We ran TM on SrYZn2Ga2 (P-3m1, trigonal) (remark: doubtful: the cell isn't fully relaxed) and found that its D(E) averaged from about 0.2 eV below to about 0.2 eV above EF is 0.393 states/eV per atom.

We ran r²SCAN+D3(BJ) on ZrMoS4 (R3m, rhombohedral) and found that its D(E) averaged from about 0.2 eV below to about 0.2 eV above EF is 0.306 states/eV per atom.

When HfV3C2N2 (P3m1, trigonal) is calculated with HSE06, the D(E) averaged from about 0.2 eV below to about 0.2 eV above EF is 0.476 states/eV per atom.

When MoRu2Zn (Fm-3m) (at 10 GPa) is calculated with r²SCAN-L, the D(E) averaged from about 0.2 eV below to about 0.2 eV above EF is 0.231 states/eV per atom and the average Fermi velocity is 4.767 10⁵ m/s.